DFT results

hydroxylated α-cristobalite SiO2(101) (single silanols, 4.9 OH/nm²), band of the bend of OH bonded to Hf and Si (mixed with the bend of OH bonded to Si; motion of the slab's own bonds; 2 modes per cell) at the reacting site before the step Hf-O-H* + SiH3(NiPr2) → Hf-O-SiH3* + HNiPr2 (earlier: HfCl4 binds at O-H and loses Cl as HCl, then H2O replaces the grafted group's Cl with OH, releasing HCl (three times)), 1.6 nm² supercell by r2SCAN+rVV10 => share of the named motion in the band 41 %
otherwise H-covered Si(001)-2×1, with its top layer of Ge, band of the wag of H bonded to B and Ge (mixed with the rock of BH2 bonded to two Ge; twist of BH2 bonded to two Ge; one mode per cell) at the reacting site after the step B2H6(g) → BH3* + BH3(g) (at the two atoms of one dimer (bare Ge and bare Ge)), 2.4 nm² supercell by r2SCAN+rVV10 (remark: the product may have lower forms) => share of the named motion in the band 55 %